DFT results

Q: What does r2SCAN give for YIrPdGe2 (space group I-4m2)?
A: The reflectance (450 nm) is 43 %, the reflectance (550 nm) is 51 %, the reflectance (633 nm) is 49 % and the reflectance (650 nm) is 50 %.

Q: What does r2SCAN give for Sr2NiIn2 (space group C2/m)?
A: The reflectance (450 nm) is 51 %, the reflectance (550 nm) is 55 %, the reflectance (633 nm) is 59 % and the reflectance (650 nm) is 60 %.

Task: estimate the r2SCAN result for MnTiN2 (space group I41/amd).
Answer: reflectance (450 nm) 28 %, reflectance (550 nm) 33 %, reflectance (633 nm) 48 % and reflectance (650 nm) 49 %

Task: estimate the r2SCAN result for Ti3Ni4Zn (space group R-3m).
Answer: reflectance (450 nm) 50 %, reflectance (550 nm) 46 %, reflectance (633 nm) 41 % and reflectance (650 nm) 41 %

Q: What does r2SCAN+rVV10 give for GdSiI (space group P-3m1)?
A: The reflectance (450 nm) is 27 %, the reflectance (550 nm) is 33 %, the reflectance (633 nm) is 38 % and the reflectance (650 nm) is 40 %.

Q: What does r2SCAN give for Ba3In2Ga2Ge4 (space group P-3m1)?
A: The reflectance (450 nm) is 44 %, the reflectance (550 nm) is 43 %, the reflectance (633 nm) is 42 % and the reflectance (650 nm) is 43 %.

Q: What does r2SCAN give for MgAgAl3 (space group P21/m)?
A: The reflectance (450 nm) is 78 %, the reflectance (550 nm) is 77 %, the reflectance (633 nm) is 77 % and the reflectance (650 nm) is 77 %.

Q: What does r2SCAN give for CaCuAl3 (space group I4mm)?
A: The reflectance (450 nm) is 56 %, the reflectance (550 nm) is 58 %, the reflectance (633 nm) is 55 % and the reflectance (650 nm) is 53 %.

Task: estimate the r2SCAN+rVV10 result for Y3Ru2 (space group I4/mmm).
Answer: reflectance (450 nm) 42 %, reflectance (550 nm) 47 %, reflectance (633 nm) 52 % and reflectance (650 nm) 53 %

Q: What does r2SCAN give for AgAu3 (space group I4/mmm)?
A: The reflectance (450 nm) is 41 %, the reflectance (550 nm) is 75 %, the reflectance (633 nm) is 93 % and the reflectance (650 nm) is 93 %.

Q: What does r2SCAN give for Sc2PtSn (space group P4/mmm)?
A: The reflectance (450 nm) is 46 %, the reflectance (550 nm) is 52 %, the reflectance (633 nm) is 56 % and the reflectance (650 nm) is 57 %.

Q: What does r2SCAN give for TaVMn2Fe2Ge2 (space group P-4m2)?
A: The reflectance (450 nm) is 54 %, the reflectance (550 nm) is 56 %, the reflectance (633 nm) is 57 % and the reflectance (650 nm) is 58 %.